trigonal Cd4HgTe6Zn (P3m1, trigonal), +3% strain along [0001], no Poisson relaxation / B3LYP / calculated minimum direct energy gap 1.227 eV
rhombohedral Al4SSb4Zn (R3m, rhombohedral) / SevenNet-0 (machine-learned potential) / softest optical mode frequency at q = 0 (negative if unstable) 34.09 cm⁻¹
orthorhombic Au5Cr2Si (Pbam, orthorhombic) / HSE06 (remark: not the ground state; doubtful: it includes the strain energy of another functional's geometry) / formation enthalpy 0.0 eV atom⁻¹
cubic Bi12HfO20 (I23, cubic) / PBEsol / hole conductivity effective mass (directional harmonic mean) 0.877 m_0
triclinic C6H12N2PdS4 (P-1, triclinic), -3% equibiaxial strain in (100) / r²SCAN+D3(BJ) / hole conductivity effective mass (directional harmonic mean) 2.509 m_0 / E_strained − E_unstrained 1.200 meV per atom / average in-plane stress (tensile positive) -0.454 GPa
CdSc2SnO6 (R3), +1% uniaxial strain along [0001] / r²SCAN / energy at which optical absorption first reaches 10 per micrometre 4.473 eV / R at 589 nm 12.79 % / n(589 nm) 2.114 / extinction coefficient at 589 nm 0.000 / n(193 nm) 2.482 / extinction coefficient at 193 nm 1.323
SrCaMo2O8 (I-4) / LDA / calculated minimum direct energy gap 3.451 eV
tetragonal Co2In3Ni (P4/mmm, tetragonal) / PET-OMat-S (machine-learned potential) / atomic volume 15 Å³ per atom